ordered Hf0.5Zr0.5O2 (space group Pc, No. 7), carbon on the oxygen site (C_O), polar orthorhombic phase, Hf and Zr in alternate (001) planes, charge +3, spin 1/2, on the O site with 2 Hf and 2 Zr at a mean 2.19 Å, about C1 symmetry, nucleus: Hf with 7 O at 2.03 to 2.25 Å, 3.2 Å from the atom with the most spin by hybrid DFT (HSE06) → net spin on the atom (in its Voronoi cell) 0.011 electrons, net s spin on the atom (in its PAW sphere) 0.001 electrons, net p spin on the atom (in its PAW sphere) 0.001 electrons, net d spin on the atom (in its PAW sphere) 0.009 electrons
reaction Ru(EtCp)* + H* → Ru* + EtCpH* on Ru(10-15), EtCpH: 1-ethylcyclopentadiene by rev-vdW-DF2 (remark: this method missed its lab check; the saddle is only one stage's, and another may be higher; DFT didn't follow the whole path) → activation barrier from the separately adsorbed reactants 1.82 eV
Al2O3 (amorphous), reaction Al-O + HCl → Al-Cl + H-O of one molecule with one Al-O bond, at one 1.77 Å bond picked for a low transition state, with the attacked Al bonded to 4 O, and the leaving O to 3 Al at angles of 91° and 138° to the bond by PBE0-D3(BJ) on r2SCAN+rVV10 geometries (remark: a learned potential made the glass) → computed gap of the cell at Γ (before the molecule comes) 6.23 eV, computed gap of the cell at Γ (with the molecule beside it, before it reacts) 6.29 eV
GaAs(110) with OH and H coadsorbed one per site on all first-layer Ga and As atoms respectively, band of the Ga-O stretch of OH bonded to Ga (mixed with the motion of the slab's own bonds; 6 modes per cell), 1.4 nm² cell by r2SCAN+rVV10 (remark: not checked against measurements) → infrared intensity (per cell, field normal to the surface) 100 km/mol